DFT results

Crystal, System, Method, Remark, "Infrared intensity (per cell, field normal to the surface) [km/mol]"
low-cristobalite SiO2(101) (single-silanol coverage: 4.9 nm⁻²), "band of the Si-O stretch of OH bonded to Ga and Si (one mode per cell) at the reacting site after the step O-SiMe3* + GaMe3 → O-GaMe2* + SiMe4 (earlier: SiMe3(NMe2) binds at O-H and loses NMe2 as HNMe2), lateral cell size 1.6 nm²", r²SCAN+rVV10, not checked against measurements; the product may have lower forms, 46
clean Mo(110), "band of the rock of CH3 bonded to C (the highest in wavenumber of 3 such; one mode per cell) at the reacting site after the step AlMe2(OiPr) → AlMe(OiPr)* + Me*, lateral cell size 1.1 nm²", r²SCAN+rVV10, not checked against measurements; the product may have lower forms, 8.3